Crystal	Symmetry	Case	Method	Remark	Substitution energy [eV]
Mo3VTe8	P-6m2	Se substituting for Te (site 3 of 4), 1 in 24	HSE06 hybrid DFT	doubtful: it includes the strain energy of another functional's geometry	-0.52